DFT results

formula; space group; system; functional; remark; result
Ag2Ti4O9; C2/m; Al_Ti defect, site 4i at 0.3 0 0.61; r2SCAN with HSE06 band edges; further charges may be stable; "zero phonon line (electron capture at charge 0) 2.39 eV; relaxation energy (electron capture at charge 0) 0.68 eV; mean phonon energy (electron capture at charge 0) 64 meV; lower bound on the Huang Rhys factor (electron capture at charge 0) 10.6; classical barrier to nonradiative capture (electron capture at charge 0) 1.08 eV; emission peak if radiative (electron capture at charge 0) 1.71 eV"
VO(PO4); P4/n; F on O's site, site 8g at 0.05 0.73 0.78, in the growth that favours it most; r2SCAN+rVV10 with HSE06 band edges; further charges may be stable; formation energy with Fermi level in mid gap 0.11 eV
NaErS2; R-3m; Zr_Er defect, in the growth that favours it most; r2SCAN with HSE06 band edges; further charges may be stable; "formation energy with Fermi level at valence band top (charge +1) -2.17 eV; formation energy with Fermi level at valence band top (charge 0) 0.21 eV; formation energy with Fermi level at valence band top (charge -1) 3.60 eV"
Ca5GeSe6(131) surface; C2/m; Ca5GeSe6-terminated, with Ca5GeSe6 beneath, from the bulk band edges; HSE06 hybrid DFT; -; electron affinity 2.11 eV
MgAl2O4 spinel; Fd-3m; Al vacancy, in the growth that favours it most; r2SCAN with HSE06 band edges; -; formation energy with Fermi level in mid gap 3.07 eV
InSbS; C2/m; -; r2SCAN+rVV10; -; formation energy -0.43 eV per atom
YInO3; P63cm; N on O's site, site 4b at 1/3 2/3 0.24; HSE06 hybrid DFT; -; emission width at 300 K (hole capture at charge -1) 0.65 eV
BiSbSe3(102) surface; Pnma; Se-terminated, with Bi beneath; r2SCAN+rVV10; -; surface energy 0.26 J/m²